| Crystal | Symmetry | Method | Result |
|---|---|---|---|
| BeGeAsP | I2₁2₁2₁ | r2SCAN+SOC | valence split off energy 0.20 eV; valence spin splitting 0.00 meV; valence spin splitting coefficient α 0.06 eV Å; conduction spin splitting 12 meV |
| Sn₃La₅Br | P6₃/mcm | DFT-r2SCAN | magnetisation 0.081 T; spin polarisation at Fermi level 90 % |
| PuH2Cl | R-3m | r2SCAN+rVV10 | electrons per atom (filled shells, Pu 6d) 2.0; electrons per atom (filled shells, Pu 5f) 5.3; band centre from the valence band top (filled shells, Pu 5f) -0.79 eV; electrons per atom (filled shells, H 1s) 1.0; band centre from the valence band top (filled shells, H 1s) -3.69 eV; electrons per atom (filled shells, Cl 3p) 5.2 |
| Eu2Sc2Ge2O | I4/mmm | DFT-r2SCAN | quadrupole coupling size (Sc) 12.2 MHz; highest NQR line (Sc) 2.61 MHz; field gradient Vzz (Ge) -0.89 ×10²¹ V/m²; field gradient's asymmetry (Ge) 0.00; quadrupole coupling size (Ge) 4.20 MHz; highest NQR line (Ge) 0.699 MHz |
| AuAgTl₂Te₂ | P-6m2 | r2SCAN+rVV10 | states at the Fermi level per eV per atom of its element (Tl 6s) 0.001; states at the Fermi level per eV per atom of its element (Tl 6p) 0.00; states at the Fermi level per eV per atom of its element (Ag 4d) 0.00; states at the Fermi level per eV per atom of its element (Au 5d) 0.017; states at the Fermi level per eV per atom of its element (Te 5s) 0.00; states at the Fermi level per eV per atom of its element (Te 5p) 0.024 |
| CoV₂O₆·4H₂O | C2/c | r2SCAN+U | quadrupole coupling size (V) 4.78 MHz; highest NQR line (V) 1.02 MHz |
| Mg2Pt5Sb | Pbam | DFT-r2SCAN | unscreened plasma energy of free electrons 3.49 eV; least unscreened plasma energy over polarisations 3.20 eV; lowest plasmon 18.38 eV; plasmonic quality −ε1/ε2 at 633 nm 0.31; sunlight absorbed by an opaque piece 37 %; daylight through a 10 nm film 16 % |
| Pd₂RuMg₈ | Immm | DFT-r2SCAN | wavelength (dip in reflectance) 630 nm; reflectance (dip in reflectance) 61 % |